Computed values

[r2SCAN] RhPb on 3C-SiC(001): interface energy = 0.99 J/m²
[r2SCAN] NiSi2 on Si(001), with segregated Bi: interface energy = 0.97 J/m²
[r2SCAN] NiAl on 4H-SiC(000-1): interface energy = 2.09 J/m²
[r2SCAN] AlSb (110) contacted by Nb3Sn: interface energy = 0.88 J/m²
[r2SCAN] β-Ga2O3 (-201) contacted by CaSi: interface energy = -3.97 J/m²
[r2SCAN] diamond (111) contacted by Ag3Sb: interface energy = 4.00 J/m²
[r2SCAN] 3C-SiC (110) contacted by MoNi3: interface energy = 1.93 J/m²
[r2SCAN] In on β-Ga2O3(-201): interface energy = 0.74 J/m²
[r2SCAN] c-BN (001) contacted by HfPt3: interface energy = 4.25 J/m²
[r2SCAN] MgPd on diamond(001): interface energy = 4.58 J/m²
[r2SCAN] GaN (000-1) contacted by CaGe: interface energy = 1.41 J/m²
[r2SCAN] SiGe (100) contacted by Hf: interface energy = -1.05 J/m²
[r2SCAN] Mo2S3 on ZnO(000-1): interface energy = 1.07 J/m²
[r2SCAN] Mg2Au on Ga2AsSb(001): interface energy = 0.48 J/m²
[r2SCAN] MoSi2 on Si(001), with segregated H: interface energy = 1.71 J/m²
[r2SCAN] α-Ga2O3 (0001) contacted by Y5Ge3: interface energy = -4.02 J/m²
[r2SCAN] Cd2SeTe (110) contacted by WSi2: interface energy = 1.93 J/m²
[r2SCAN] AlP (001) contacted by HfSi2: interface energy = 0.44 J/m²
[r2SCAN] Si (111) contacted by RhSn: interface energy = 0.05 J/m²
[r2SCAN] GaN (0001) contacted by YTe: interface energy = 0.62 J/m²
[r2SCAN] GaN (10-10) contacted by Ru2B3: interface energy = 2.00 J/m²
[r2SCAN] Ni3B on GaAs(001): interface energy = 1.11 J/m²
[r2SCAN] Pt3Pb on ZnO(0001): interface energy = 0.79 J/m²
[r2SCAN] α-Ga2O3 (0001) contacted by Ti3AlC2: interface energy = -4.46 J/m²